Computed values

When RbScO2 (I-42d) is calculated with SevenNet-0 (machine-learned potential), the bulk modulus is 45 GPa.

When Pt₆Fe₇ (R3̄m, No. 166) is calculated with GGA-PBEsol, the bulk modulus is 206 GPa.

We ran r²SCAN on OsRbCsO₄ (I4̄, No. 82) and found that its bulk modulus is 16 GPa.

We ran GGA-PBEsol on GaPd₂Pt₃ (C2/m, No. 12) and found that its bulk modulus is 231 GPa.

We ran GGA-PBEsol on CaNiPN (P4/nmm) and found that its bulk modulus is 130 GPa.

We ran PET-OMat-S (machine-learned potential) on CoMn₃Mo₂ (R3̄m, No. 166) and found that its bulk modulus is 247 GPa.

We ran GGA-PBEsol on ScAg8 (I4/mmm) and found that its bulk modulus is 113 GPa.

We ran GGA-PBEsol on NiCoW₂ (C2/m, No. 12) and found that its bulk modulus is 275 GPa.